HSEsol run on Lu₁₂MoO₄₈Y₁₁ (Cm, monoclinic) (remark: the magnetic order is undecided) finished: magnetic moment = 0.0 μ_B/atom
r²SCAN run on NNbO₃Sr₂ (Cmcm, orthorhombic) finished: magnetic moment = 0.0 μ_B/atom
r2SCAN+rVV10 run on Ac₄Pt₃Te (P6₃/mmc, hexagonal) finished: magnetic moment = 0.0 μ_B/atom
HSE run on La3B2N3 (P2/m) finished: magnetic moment = 0.0 μ_B/atom
r2SCAN+rVV10 run on EuGe2-type barium disilicide finished: magnetic moment = 0.0 μ_B/atom
r2SCAN+U run on Al₇Cu₄GeO₁₆ (P2/m, monoclinic) (remark: the magnetic order is undecided) finished: magnetic moment = 0.0 μ_B/atom
r2SCAN+rVV10 run on Ag8Cu8Zn7ZrSn8Se32 (I-4) finished: magnetic moment = 0.0 μ_B/atom
r²SCAN run on Sm2W2C3 (C2/m) (remark: 4f moments left out) finished: magnetic moment = 0.0 μ_B/atom